DFT results

[ωB97M-V//ωB97X-D3(BJ)] the gas-phase dissociative electron attachment e⁻ + MgH(OMe) → Mg(OMe) + H⁻ (remark: not checked against measurements): thermochemical threshold energy at 0 K = 2.33 eV
[r²SCAN-D4//ωB97X-D3(BJ)] gas-phase dissociative ionization e⁻ + ZrF4(NHMe2) → ZrF3(NHMe2)⁺ + F + 2 e⁻ (remark: not checked against measurements): thermochemical threshold energy at 0 K = 12.40 eV